DFT results

| Compound | Space group | Theory | Result |
|---|---|---|---|
| NiPtZn3Sn2 | P63/mmc | r²SCAN | ε2^inter(3 eV) 16; ε2^inter(5 eV) 7.8 |
| orthorhombic ScRhPtAu | No. 47 | r²SCAN | ε2^inter(3 eV) 22; ε2^inter(5 eV) 7.8 |
| trigonal Zr4CSb2As | No. 164 | r²SCAN | ε2^inter(0.5 eV) 38; ε2^inter(0.75 eV) 29; ε2^inter(1 eV) 29; ε2^inter(1.25 eV) 27; ε2^inter(1.5 eV) 22; ε2^inter(2 eV) 24 |
| rhombohedral BaAg2In | No. 166 | r²SCAN | ε2^inter(3 eV) 5.2; ε2^inter(5 eV) 4.2 |
| monoclinic Ag2Zn3Al | No. 15 | r²SCAN | ε2^inter(0.5 eV) 109; ε2^inter(0.75 eV) 68; ε2^inter(1 eV) 55; ε2^inter(1.25 eV) 46; ε2^inter(1.5 eV) 35; ε2^inter(2 eV) 18 |
| Ti5Mo4Pd | P4/mmm | r²SCAN | ε2^inter(0.5 eV) 117; ε2^inter(0.75 eV) 60; ε2^inter(1 eV) 55; ε2^inter(1.25 eV) 34; ε2^inter(1.5 eV) 24; ε2^inter(2 eV) 19 |
| orthorhombic Ca2Au2Ga | No. 71 | r²SCAN | ε2^inter(0.5 eV) 51; ε2^inter(0.75 eV) 66; ε2^inter(1 eV) 51; ε2^inter(1.25 eV) 37; ε2^inter(1.5 eV) 24; ε2^inter(2 eV) 7.4 |
| Sc2Rh5AlB2 | P4/mbm | r²SCAN | ε2^inter(0.5 eV) 52; ε2^inter(0.75 eV) 29; ε2^inter(1 eV) 23; ε2^inter(1.25 eV) 23; ε2^inter(1.5 eV) 22; ε2^inter(2 eV) 19 |
| tetragonal YPd4Al8 | No. 139 | r²SCAN | ε2^inter(3 eV) 16; ε2^inter(5 eV) 7.7 |
| orthorhombic Sc2ZrRh | No. 44 | r²SCAN | ε2^inter(3 eV) 12; ε2^inter(5 eV) 9.0 |
| tetragonal La2Ir4CuAs3 | No. 115 | r²SCAN | ε2^inter(0.5 eV) 18; ε2^inter(0.75 eV) 20; ε2^inter(1 eV) 26; ε2^inter(1.25 eV) 26; ε2^inter(1.5 eV) 24; ε2^inter(2 eV) 20 |
| cubic Ba4ScNb3O12 | No. 229 | r²SCAN | ε2^inter(0.5 eV) 0.96; ε2^inter(0.75 eV) 0.16; ε2^inter(1 eV) 0.95; ε2^inter(1.25 eV) 1.3; ε2^inter(1.5 eV) 0.77; ε2^inter(2 eV) 0.19 |